Simulation summary

DFT-r2SCAN predicts that a (010)-oriented surface of mcbirneyite (copper(II) orthovanadate) (half a plane of Cu termination above O, from the bulk band edges) has a valence band maximum below the vacuum level of 6.9 eV.
DFT-r2SCAN gives a (100)-oriented surface of TiFeRhAl (space group F4̄3m) (FeRh termination above TiAl, from the bulk band edges) a valence band maximum below the vacuum level of 4.0 eV.
DFT-HSE06 gives the (10-11) surface of Co3Sb4O6F6 (space group R3) (ending in Sb over O (out of OF) and OF, from the bulk band edges) a valence band maximum below the vacuum level of 6.2 eV.
DFT-r2SCAN predicts that the (101) surface of BaPd2O3 (space group I41/amd) (ending in half a plane of Pd over BaO, from the bulk band edges) has a valence band maximum below the vacuum level of 3.3 eV.
DFT-HSE06 predicts that a (010)-oriented surface of krauskopfite (BaSi₂O₄(OH)₂·2H₂O) (H (out of OH) termination above O, H, O (out of OH) and H, from the bulk band edges) has a valence band maximum below the vacuum level of 7.8 eV.
DFT-HSE06 gives the (11-20) surface of black dioptase (CuSiO3) (space group R-3) (ending in 2 O over Si, from the bulk band edges) a valence band maximum below the vacuum level of 9.5 eV.
DFT-HSE06 gives a (100)-oriented surface of MnGeO₄ (space group Cmmm) (O termination above MnGeO₂, from the bulk band edges) a valence band maximum below the vacuum level of 9.1 eV.
r²SCAN+rVV10 gives a (001)-oriented surface of C₆H₁₅NO₈ (space group P2₁) (H (out of CH) termination above H, N, half a plane of H, half a plane of H, H, C, C (out of CH) and H₂O, from the bulk band edges) a valence band maximum below the vacuum level of 4.8 eV.
DFT-HSE06 gives a (112̄3)-oriented surface of huntite CaMg₃(CO₃)₄ (half a plane of O termination above half a plane of C, Ca, half a plane of O, O, O, half a plane of Mg, C, 2 O, 2 O (out of 3 O) and Mg, from the bulk band edges) a valence band maximum below the vacuum level of 7.9 eV.
r²SCAN+U+rVV10 gives a (011)-oriented surface of NiSb₂F₁₂ (nickel(II) hexafluoroantimonate) (space group P1̄) (F termination above F and F, from the bulk band edges) a valence band maximum below the vacuum level of 10.8 eV.
DFT-r2SCAN predicts that the (100) surface of YVO4 (space group I41/amd) (ending in O over YVO2, from the bulk band edges) has a valence band maximum below the vacuum level of 7.9 eV.
DFT-HSE06 predicts that a (110)-oriented surface of Cu₂Ga₂Se₃S (space group C2) (Se termination above Ga, from the bulk band edges) has a valence band maximum below the vacuum level of 5.7 eV.